formula  space group  system  functional  remark  result
tetragonal Cr2Rh5Pt  I4/mmm  -  PBEsol  -  V/N 13 A^3/atom
orthorhombic MoPdPt  Cmmm  -  r2SCAN  -  compression modulus 243 GPa
monoclinic KZr3O6  Cm  -  SevenNet-l3i5 (machine-learned potential)  -  compression modulus 139 GPa
trigonal Pt5SSe8Te  P3m1  biaxial ε∥ = -1%, (0001) plane  MN12-SX  doubtful  theoretical minimum direct band gap 1.053 eV
tetragonal Mg4Ta2Ni3Pd3  P4/mmm  -  PBEsol  -  V/N 15 A^3/atom
tetragonal CoNi2Pb  P4/mmm  -  v2-sregTM  -  net spin moment 0.3 Bohr magnetons per atom
orthorhombic B6NP5  Pmm2  biaxial ε∥ = -3%, (001) plane  HSE06  -  theoretical band gap 1.5 eV
CaSbO3  C2/m  on the lattice of SrSbO3  PBEsol  -  compression modulus 107 GPa